First-principles data

Compound; Symmetry; System; Functional; Remark; Result
ordered Zn0.5Cd0.5Te; P-4m2; -; PET-MAD-S 1.6 (machine-learned potential); -; mean atomic volume 32 A^3/atom
SnSi3CGe3; Pmm2; -; DFT (r2SCAN); -; near-Fermi-level density of states (DOS, window half-width ≈ 0.4 eV) 0.125 states/eV per atom
ordered In0.5Ga0.5S; R3m; two-dimensional crystal, 2 layers thick; PBE+D3(BJ); -; theoretical direct gap E_g,dir 1.475 eV
Zr2SSe3; P3m1; Br substituting for Se (site 2 of 3), 1 in 12; hybrid DFT (HSE06); doubtful; "total spin moment per cell 0.500 Bohr magnetons; maximum spin magnetic moment on a single atom 0.076 Bohr magnetons"
A-type Sc2O3(0001) surface; -; 5.5 Å thick film; DFT (PBEsol); -; IP 7.1 eV
Cu2NiSn; P21/m; -; DFT (PBEsol); -; theoretical E_g 0.0 eV
Si2GeN4; Imma; -; PBE+D3; doubtful: it includes the strain energy of another functional's geometry; excess enthalpy over a mechanical mixture of Fd-3m Ge3N4 and Fd-3m Si3N4 70.46 meV per atom
In5GaN3As3; P31m; P substituting for As (next to 1 Ga and 3 In), 1 in 9; DFT (LDA); -; near-Fermi-level density of states (DOS, window half-width ≈ 0.4 eV) 0.214 states/eV per atom
NbW2ReS8; Pmm2; -; rev-vdW-DF2; -; near-Fermi-level density of states (DOS, window half-width ≈ 0.4 eV) 0.371 states/eV per atom
TaBGe2; P3m1; Ga_{Ge} (7-fold site), 1/18 substitution; DFT (r2SCAN); doubtful; average nearest-neighbor distance at the doped site 2.158 Å
Cu2OSe; C2; Sb_{Se}, 1/8 substitution; DFT (LDA); -; "length of lattice vector a 4.451 Å; cell length b 4.447 Å; cell length c 5.794 Å; ⟨d⟩ from the doped site to its 4 NNs 2.543 Å; volume change per atom 1.265 %"
3R-TaS2; R3m; two-dimensional crystal, 1 ML; DFT (LDA); doubtful: it includes the strain energy of another functional's geometry; formation energy per atom -1.2 eV per atom
magnesium zinc oxide MgZn5O6; P31m; (10-10) facet, 9.9 Å thick film; PBE+D3(BJ); -; electron affinity 4.8 eV
AlGa3N4; Pm-3m; -; DFT (PBEsol); -; optical birefringence (extraordinary minus ordinary) 0.000
PbFBr; P4/nmm; -; DFT (LDA); doubtful: it includes the strain energy of another functional's geometry; formation energy per atom -1.9 eV per atom
SnGeSi; Cm; (010) surface, 4.2 Å film, hydrogen-capped; DFT (PBEsol); -; electron affinity 3.0 eV